{"formula": "ZrCl2 (zirconium chloride)", "sg": "P6_3/mmc", "xc": "r²SCAN+D4", "ρ [g/cm^3]": 4.10, "decomposition energy ΔEd (compound minus competing phases) [meV per atom]": -92}
{"formula": "Ra5Hg3Sb (radium mercury antimonide)", "sg": "Cmmm", "xc": "r²SCAN+D4", "ρ [g/cm^3]": 7.95}
{"formula": "HfRu2Ta3O12 (hafnium ruthenium tantalum oxide)", "sg": "Cmm2", "xc": "r2SCAN", "ρ [g/cm^3]": 8.85, "decomposition energy ΔEd (compound minus competing phases) [meV per atom]": 82, "cohesive energy of the solid [eV/atom]": 6.88, "Fermi-level density of states [per eV per atom]": 0.15}
{"formula": "Ag8CdIn7Te8S7I", "sg": "P1", "xc": "HSEsol", "ρ [g/cm^3]": 5.69, "decomposition energy ΔEd (compound minus competing phases) [meV per atom]": 55}
{"formula": "KTi3TaSi6As2", "sg": "Amm2", "xc": "r2SCAN", "ρ [g/cm^3]": 5.13, "cohesive energy of the solid [eV/atom]": 4.93, "Fermi-level density of states [per eV per atom]": 0.271}
{"formula": "ordered CoSb1.5As1.5", "sg": "R-3", "xc": "r²SCAN+rVV10", "ρ [g/cm^3]": 7.39, "decomposition energy ΔEd (compound minus competing phases) [meV per atom]": 17, "cohesive energy of the solid [eV/atom]": 3.66}
{"formula": "Gd3InS6 (gadolinium indium sulfide)", "sg": "Pnnm", "xc": "r2SCAN", "ρ [g/cm^3]": 5.91, "decomposition energy ΔEd (compound minus competing phases) [meV per atom]": -7, "cohesive energy of the solid [eV/atom]": 5.18}
{"formula": "TiO2(B)", "lab value": "density = 3.73 g/cm³ (TiO2(B), monoclinic)", "xc": "r²SCAN+U+rVV10", "ρ [g/cm^3]": 3.72, "decomposition energy ΔEd (compound minus competing phases) [meV per atom]": 20}
{"formula": "CsInO2 (cesium indium oxide)", "sg": "I-42d", "xc": "r2SCAN", "ρ [g/cm^3]": 5.52, "decomposition energy ΔEd (compound minus competing phases) [meV per atom]": 2, "cohesive energy of the solid [eV/atom]": 3.86}
{"formula": "TiW2O6 (titanium tungsten oxide)", "sg": "P2_1/c", "case": "treated as non-magnetic", "xc": "r2SCAN", "ρ [g/cm^3]": 8.77, "cohesive energy of the solid [eV/atom]": 6.65}
{"formula": "ScTi2TaN4", "sg": "I4/mmm", "xc": "r2SCAN", "ρ [g/cm^3]": 7.71, "decomposition energy ΔEd (compound minus competing phases) [meV per atom]": 103, "cohesive energy of the solid [eV/atom]": 6.87, "Fermi-level density of states [per eV per atom]": 0.38}
{"formula": "orthorhombic SrCuO2", "lab value": "density = 5.32 g/cm³ (single crystal, X-ray density)", "xc": "r2SCAN", "ρ [g/cm^3]": 5.34, "decomposition energy ΔEd (compound minus competing phases) [meV per atom]": -10, "cohesive energy of the solid [eV/atom]": 4.78}
{"formula": "Hf3Pb2C2 (hafnium lead carbide)", "sg": "P-3m1", "xc": "r2SCAN", "ρ [g/cm^3]": 12.23, "decomposition energy ΔEd (compound minus competing phases) [meV per atom]": 66, "cohesive energy of the solid [eV/atom]": 6.39, "Fermi-level density of states [per eV per atom]": 0.60}
{"formula": "LiP3 (lithium phosphide)", "sg": "Pmn2_1", "xc": "r²SCAN+rVV10", "ρ [g/cm^3]": 2.15, "decomposition energy ΔEd (compound minus competing phases) [meV per atom]": 70, "cohesive energy of the solid [eV/atom]": 3.36}
{"formula": "Ni3GeN", "sg": "Cmcm", "xc": "PBEsol", "ρ [g/cm^3]": 8.39, "decomposition energy ΔEd (compound minus competing phases) [meV per atom]": 224, "Fermi-level density of states [per eV per atom]": 0.81}
{"formula": "Rb3Sc7Zr3S15 (rubidium scandium zirconium sulfide)", "sg": "Cm", "xc": "r2SCAN", "ρ [g/cm^3]": 3.35, "decomposition energy ΔEd (compound minus competing phases) [meV per atom]": 52, "cohesive energy of the solid [eV/atom]": 5.29, "Fermi-level density of states [per eV per atom]": 0.25}